| crystal | functional | remark | ΔE of reaction with adsorbates at infinite separation [eV] |
|---|---|---|---|
| cyclo[CH2CH2CH2CH2CH2](a) → cyclo[CH2CH2CH2CH2CH](a) + H(a) step on a CoSi2(111) slab with Si termination | RPBE//rev-vdW-DF2 | not checked against measurements | 0.17 |